Calculated properties

r2SCAN+rVV10 gives the reaction RuCp2 → C10H9Ru* + H* (by C-H scission; RuCp2 = bis(cyclopentadienyl)ruthenium) at a full inhibitor layer of (dimethylamino)trimethylsilane (bound by SiMe3(NMe2) → SiC5H14N* + ½ H2; 1.9 per nm²), less one molecule per cell, on clean Ru(0001) (1.57 nm² surface unit cell) (remark: other bonds change too; the inhibitors move aside, over an unknown barrier) a Bader net atomic charge of the reacting Ru at the saddle point of 0.09 e, a Bader net atomic charge of the reacting C at the saddle point of -0.28 e and a Bader net atomic charge of the reacting H at the saddle point of -0.05 e.